Calculated properties

Formula; Space group; Case; Method; Remark; Result
clean (110) surface of molybdenum; -; "band of the C-H stretch of CH2 bonded to C and two Mo (the higher in wavenumber of 2 such; one mode per cell) at the reacting site after the step Et* → CH2=CH2* + H* (earlier: Et is adsorbed alone), cell covering 1.1 square nanometres"; PBEsol; the product may have lower forms; mean bond distance of the stretching bonds 1.101 Å
Ru(CH2CHCHCH2)(PhEt) adsorbed on Ru(0001) precovered with 7.5 O per nm²; -; 1.59 nm² cell, PhEt: ethylbenzene; r²SCAN+rVV10//rev-vdW-DF2; "the same calculation in rev-vdW-DF2 missed its lab check on clean surfaces; an adsorbate's ring lies on the surface, and has nearly left its metal; an adsorbed state may be short-lived"; ΔE_ads (negative for stable adsorption) -2.85 eV
C; Fd-3m; N on C's site next to Sn on C's site, charge 0, spin 1/2, about Cs symmetry, nucleus: Sn with 1 N at 1.85 Å and 3 C at 1.88 to 1.92 Å, part of the defect, 2.61 Å from the atom with the most spin; PBEsol on HSE06 geometries; the isotropic part lacks core polarization; "isotropic component of the tin-119 hyperfine tensor 59.6 MHz; anisotropic ¹¹⁹Sn hyperfine coupling constant b (A∥ = a + 2b) 5.26 MHz"
m-hafnium(IV) oxide; -; Li interstitial defect complexed with an Y-for-Hf substitution, charge -1, spin 1/2, about C1 symmetry, nucleus: Hf with 7 O at 2.04 to 2.26 Å, 3.64 Å from the atom with the most spin; DD-PBE0 on HSE06 geometries; this charge is never the stable one; net spin within the atom's Voronoi cell 0.008 electrons